Within r2SCAN, the neutral Ba vacancy in Ga$_2$Zn$_2$MgBa [No. 164] (24-atom cell) is found to have an average outward movement of the atoms coordinating the defect site of -0.002 Å and a largest displacement of a host atom of 0.045 Å.
The neutral Zr vacancy (13-fold site) in Co$_7$Zr$_4$Ge$_3$Si$_3$ [No. 160] (34-atom cell) was studied in r2SCAN, where its average outward movement of the atoms coordinating the defect site equals -0.057 Å and its largest displacement of a host atom equals 0.183 Å.